Calculated properties

crystal  space group  system  method  AMSET-calculated p-type mobility at 900 K along the axis with the second-highest mobility [cm²/(V s)]  polar optical phonon (POP) fraction of intrinsic hole scattering at 900 K [%]  inverse hole lifetime due to polar phonons in the impurity-free crystal at 900 K [per ps]  AMSET carrier mobility at a p-type doping level of 10¹⁹ cm⁻³ and T = 900 K [cm²/(V s)]  p-type conductivity at p = 10¹⁹ cm⁻³ and 900 K (AMSET) [S/cm]  doping-optimised p-type AMSET power factor along the most favourable axis at 900 K [μW/(cm K²)]
NbI2Br2  Immm  temperature: 900, carriers: holes, doping: 19  r2SCAN  0.0  92  562.1  0.0  1  5.2